| Crystal | Space group | Case | Method | Density of states within about 0.4 eV of the Fermi level [states/eV per atom] |
|---|---|---|---|---|
| Pt<sub>2</sub>ZnGa<sub>2</sub> | P-3m1, No. 164 | substitutional Cu on the Zn site, substitution level 1/6 | DFT (PBEsol) | 0.323 |
| Ta<sub>2</sub>NiAl<sub>3</sub> | R-3m, No. 166 | substitutional Ag on the Ni site, substitution level 1/4 | DFT (r2SCAN) | 0.441 |
| rutile-type iridium oxide | - | substitutional Ru on the Ir site, substitution level 1/8 | TPSS | 0.478 |
| Y8SiBi3Te4 | R-3m | neutral Te vacancy (site 2 of 2), 32-atom cell | r2SCAN+rVV10 | 0.376 |
| Mg2AuIn | P4/mmm | neutral B interstitial, 32-atom cell | optB88-vdW | 0.335 |
| Sc3CoIn3Ge2 | P31m | Al substituting for Ge, 1 in 6 | hybrid DFT (HSE06) | 0.264 |
| Ti<sub>3</sub>Nb<sub>2</sub>Al<sub>2</sub>C<sub>3</sub> | R3m, No. 160 | - | DFT (PBEsol) | 0.347 |
| Mg<sub>3</sub>Au<sub>2</sub>Ag<sub>2</sub> | C2/m, No. 12 | substitutional Ca on the Mg site (next to 2 Ag, 6 Au and 6 Mg), substitution level 1/12 | DFT-LDA | 0.280 |